DFT results

compound  space group  system  method  remark  highest-frequency Γ mode without LO–TO splitting [cm^-1]
Ga$_{2}$SbAs  #122  -  DFT (r2SCAN)  without LO-TO splitting  254
In$_{3}$PSb$_{2}$  #156  -  DFT (LDA)  without LO-TO splitting  301
Lu2AsBi  R-3m  +2.4% biaxial strain in the (0001) plane, other dimensions held  CHGNet 0.3.0 (machine-learned potential)  without LO-TO splitting  138
LiCu$_{2}$BiS$_{4}$  #121  -  DFT-PBEsol  without LO-TO splitting  420
ScAlN2  P4/nmm  -  PET-OMAD-S (machine-learned potential)  without LO-TO splitting  765
IrAg$_{7}$  #225  +3% equibiaxial strain in (001)  hybrid DFT (HSE06)  without LO-TO splitting  175
AgCd2InSe4  Cm  -  DFT (r2SCAN)  without LO-TO splitting  217
RbBrF2  R-3m  -1.5% biaxial strain in the (0001) plane  DFT (r2SCAN)  without LO-TO splitting  458